{"formula": "TiSiO4", "sg": "I41md", "case": "on the lattice of GeSiO4", "xc": "DFT (PBEsol)", "conduction-band effective mass [m₀]": 1.70}